Ca$_2$LaNbO$_6$ (#146), Hf$_\text{Nb}$, 1/4 substitution; HSE06 hybrid DFT; net spin magnetisation per cell: 1 μ_B; maximum local spin moment: 0.258 μ_B
Ba$_2$OsHO$_6$ (#8), Rb$_\text{Ba}$, 1/10 substitution; DFT (PBEsol) (remark: not the ground state; doubtful: the moment doesn't fit the electron count, so bands are partly filled on this k-mesh); net spin magnetisation per cell: 3.851 μ_B; maximum local spin moment: 0.365 μ_B
CsGaBr$_4$ (cesium tetrabromogallate) (#62), neutral Va$_\text{Cs}$, 24 atoms per supercell; BEEF-vdW (remark: doubtful); net spin magnetisation per cell: 0.434 μ_B; maximum local spin moment: 0.120 μ_B
Sc$_2$VIr$_5$B$_2$ (#127), Al$_\text{B}$, 1/8 substitution; r2SCAN meta-GGA (remark: doubtful); net spin magnetisation per cell: 3.039 μ_B
Sr$_2$PdO$_4$ (#55), N$_\text{O}$ (next to 1 Pd), 1/16 substitution; DFT (PBEsol); net spin magnetisation per cell: 1 μ_B; maximum local spin moment: 0.590 μ_B
Ni3AuC (Pm-3m), Ga substituting for Au, 1 in 8; optB86b-vdW (remark: doubtful); net spin magnetisation per cell: 0.002 μ_B
KLiZnO$_2$ (#12), Bi$_\text{Zn}$, 1/6 substitution; r2SCAN-L; net spin magnetisation per cell: 1 μ_B; maximum local spin moment: 0.336 μ_B
NaICl$_2$ (#166), Te$_\text{I}$, 1/7 substitution; PBEsol+D3(BJ); net spin magnetisation per cell: 1 μ_B; maximum local spin moment: 0.738 μ_B